First-principles data

a free-standing (101) film of 6 cation layers cut from anatase (I41/amd) TiO2 (2×1 cell, bare, doped with 1 Ta for Ti and 1 N for O per 39 Å² cell, dopants in the outermost cation layer) was studied in one-shot HSE06 on r²SCAN+rVV10 orbitals and geometries (remark: the same calculation in r2SCAN+rVV10 missed its lab check), where its segregation energy from the film center, negative if favorable equals -0.322 eV per Ta.
Within r²SCAN on r²SCAN+rVV10 geometries, a vacuum-separated HfO<sub>2</sub> (100) slab containing 6 cation planes and constructed from the non-centrosymmetric orthorhombic structure (space group Pca2_1) (polar axis c, 1×2 cell, bare, doped with 1 Ta for Hf and 1 N for O per 51 Å² cell, dopants in the second cation layer) (remark: the same calculation in r2SCAN+rVV10 missed its lab check; the doped film is only metastable; the doped film is only metastable with the dopants in the middle) is found to have a segregation energy from the film center, negative if favorable of -0.183 eV per Ta.